First-principles data

hcp elemental ruthenium (#194), (0001) face, 12.9 Å thick by DFT-PBE => surface energy σ 2.60 J/m²
Hg3Zn3S5Se (P3m1), In substituting for Zn (site 3 of 3), 1 in 9 by DFT (LDA) (remark: doubtful: it includes the strain energy of another functional's geometry) => ΔE_sub 0.85 eV